Simulation summary

| formula | space group | system | method | remark | (0/-2) charge transition level above the VBM at -1.5% hydrostatic volume change [eV] | (0/-2) charge transition level above the VBM at +1.5% hydrostatic volume change [eV] | defect level E(0/-2) − E<sub>v</sub>, (001) biaxial strain of -2% [eV] | defect level E(0/-2) − E<sub>v</sub>, (001) biaxial strain of +2% [eV] | ε(0/-2) − E<sub>VBM</sub> for the lowest-energy orientation under [100] uniaxial stress at -1% strain [eV] | ε(0/-2) − E<sub>VBM</sub> for the lowest-energy orientation under [100] uniaxial stress at +1% strain [eV] |
|---|---|---|---|---|---|---|---|---|---|---|
| HfSiO4 | I41/amd | Al on Si's site next to interstitial H, in its lowest form at each charge | HSE06 | the pair may not be bound; not checked against measurements | 5.341 | 5.266 | 5.272 | 5.314 | 5.308 | 5.318 |